1. orthorhombic Cd4SeTe3 in Pmm2, #25: r²SCAN volume 33.6 Å³/atom
2. CdHgMn2S4 in P3m1: optB88-vdW (remark: not the ground state) magnetic moment 1.25 μB/atom
3. monoclinic Sn4S5Se3 in Cm, #8: LDA (remark: doubtful) electron effective mass 0.31 m_e
4. PbSi7C4Ge4 in P3m1, at 7.5 GPa: LAK density of states within about 0.4 eV of the Fermi level 0.246 states/eV per atom
5. rhombohedral GaSbP6 in R3m, #160, -1% equibiaxial strain in (0001): PBEsol lattice constant a 7.194 Å, lattice constant c 9.960 Å, density 4.210 g/cm³, mean distance to the nearest neighbour 2.309 Å, shortest distance from Sb to its first shell of neighbours 2.582 Å, longest distance from Sb to its first shell of neighbours 2.799 Å
6. tetragonal Sn2Ba3 in P43212, #96, uniaxially strained by -1.5% along [001], zero transverse strain: GLLB-SC electron effective mass 0.94 m_e
7. cubic barium zirconate, 8 GPa, relaxed from R3m: PBEsol enthalpy relative to the Pm-3m structure 0.01 meV/atom
8. orthorhombic NiGe in Pnma, -2.25% uniaxial strain along [100]: PBEsol theoretical band gap 0.00 eV
9. B2 AgSc: optB86b-vdW density of states within about 0.2 eV of the Fermi level 0.848 states/eV per atom, mean Fermi velocity 4.299 10⁵ m/s
10. MgTa2O6 in P42/mnm: RPBE hole mass (harmonic mean over directions) 1.877 m_e
11. L12 Ni3Ge in Pm-3m, #221: PET-OMat-S (machine-learned potential) volume 11.4 Å³/atom
12. orthorhombic SnHf3O8 in Amm2, #38, uniaxially strained by +1.5% along [001], zero transverse strain: PET-OMat-S (machine-learned potential) energy relative to the unstrained cell 1.790 meV/atom, uniaxial stress, positive in tension 3.230 GPa